DFT results

formula  system  method  remark  result
β-Si$_3$N$_4$(0001) surface with 6.0 NH$_2$ groups and 6.0 NH groups per nm²  etch step (*N)TiF3 + HCl(g) → *NH + TiClF3(g) (HCl breaking the last Ti-N back bond; once the site has reacted with 2 HF; Ti in place of the reacting Si atom; the site also has a dative bond to *NH; the site also has a dative bond to *NH2), 1.50 nm² cell  r²SCAN+rVV10  the reference surface relaxed to a lower form  zero-point correction to the transition-state energy (relative to the separated reactants) 0.01 eV; zero-point correction to the reaction energy (from the separated reactants to the separated products) 0.08 eV
amorphous GeSe2  reaction Ge-Se + HF → Ge-F + H-Se of one molecule with one Ge-Se bond, at one 2.4 Å bond picked for a low product, with the attacked Ge bonded to 4 Se, and the leaving Se to 2 Ge at an angle of 79° to the bond  r²SCAN+rVV10  a learned potential made the glass; the highest of 2 saddles  zero-point correction to the transition-state energy (relative to the free gas and the empty glass) -0.07 eV